Calculated properties

With RPBE//r2SCAN+rVV10, we obtain for the reaction Ru* + 2 HCl(g) + 2 CO(g) → RuCl2(CO)2(g) + H2(g) at the added Ru atom (originally bonded to 3 Ru) on Ru(0001) surface with an adatom (lateral cell area of 1.57 nm²) (remark: not checked against measurements; its electronic state is in doubt) an overall reaction energy per atom removed of -2.46 eV.

Calculations on outward diffusion of N at the Si-terminated hexagonal MoSi2(10-11) surface (N coverage 1.4 nm⁻², lowest-energy subsurface site (depth ≤ 2.15 Å) → lowest-energy adsorption site) with rev-vdW-DF2 + harmonic transition-state theory (remark: not checked against measurements) yield a log10 of the rate constant in s⁻¹ (200 °C) of 11.3, a log10 of the rate constant in s⁻¹ (300 °C) of 11.6 and a log10 of the rate constant in s⁻¹ (400 °C) of 11.8.

Calculations on Pb single atom on defective free-standing 1H-WSe2 monolayer with one missing W atom with rev-vdW-DF2 on r2SCAN+rVV10 geometries (remark: not checked against measurements; assumes that the spin changes freely; leaving the opening costs more) yield a barrier to pass through the sheet from its deepest site of 1.38 eV.

With r2SCAN meta-GGA, we obtain for B replacing O in alpha-gallium oxide a distance from the B atom to its nearest neighbour, Ga (charge -1) of 1.96 Å, a displacement of the B atom from the lattice site (charge -1) of 0.08 Å, a distance from the B atom to its nearest neighbour, Ga (charge -2) of 1.93 Å and a displacement of the B atom from the lattice site (charge -2) of 0.03 Å.

Calculations on the band of the C-C stretch of CH bonded to C and Si (one mode per cell) at the reacting site after the step C2H2(g) → C2H2* (at the two atoms of one dimer (bare Si and bare Si)) on (2×1) Si(001) with H termination everywhere else (lateral cell size 2.4 nm²) with rev-vdW-DF2 (remark: the product may have lower forms) yield a mean length of the stretching bonds of 1.358 Å.

With ωB97M-V/SMD//B3LYP-D4, we obtain for the aqueous reaction H2O2 + Ge(OH)3(NH2) → NH3 + Ge(OH)3(OOH) (undissociated molecules at 1 mol/L in pure water, no explicit solvent) (remark: checked against only a few measurements) a Gibbs energy of reaction at 25 °C of -1.0 kJ/mol and an electronic energy of reaction of -1.5 kJ/mol.

With transition-state theory on RPBE//r2SCAN+rVV10, we obtain for the reaction O-Hf(C5H5)(NMe2)2* + O3 → O-Hf(NMe2)2(C5H5O3)* (oxidant's insertion; following O-H* + HfCp(NMe2)3 → O-Hf(C5H5)(NMe2)2* + HNMe2; the grafted Hf is bonded to two O of the surface) on m-HfO2(-111) surface with mixed hydroxylation, 2.3 bridging and 2.3 terminal OH per nm² (1.31 nm² slab cell) (remark: not checked against measurements; a barrierless path may exist; one determinant describes ozone poorly) a log10 of the rate of crossing the barrier in s⁻¹ (from the gas at 1 Torr, per free site, 100 °C) of -5.1, a log10 of the rate of crossing the barrier in s⁻¹ (from the gas at 1 Torr, per free site, 200 °C) of -3.7, a log10 of the rate of crossing the barrier in s⁻¹ (from the gas at 1 Torr, per free site, 300 °C) of -2.7 and a log10 of the rate of crossing the barrier in s⁻¹ (from the gas at 1 Torr, per free site, 400 °C) of -2.0.

With HSE06 on r2SCAN+rVV10 geometries, we obtain for Hf0.5Zr0.5O2:Yb (Pca2₁, 12.5% cation-site substitution, 3.12% of O sites vacant for charge balance) (zero external stress, single Hf14Zr14Yb4O62 SQS cell, concerted ferroelectric switching via tetragonal geometry) (remark: not checked against measurements; the reversed state isn't stable) a barrier to reach the tetragonal phase of 22.0 meV per formula unit.